Simulation summary

the product complex of the gas-phase ligand exchange Pt(CH3)2(cod) + AlI3 → Pt(CH3)(cod)I + Al(CH3)I2 (singlet; cod: 1,5-cyclooctadiene) was studied in PBE0-D3(BJ)//ωB97X-D3(BJ) (remark: not checked against measurements), where its H − H(separated reactants) at 298 K equals -120.2 kJ mol⁻¹.

the pre-reactive complex of the abstraction Al(C₂H₅)₃ + Br → Al(C₂H₄)(C₂H₅)₂ + HBr in the gas phase (doublet) was studied in PBE0-D3(BJ)//ωB97X-D3(BJ) (remark: not checked against measurements), where its H − H(separated reactants) at 298 K equals -185.3 kJ mol⁻¹.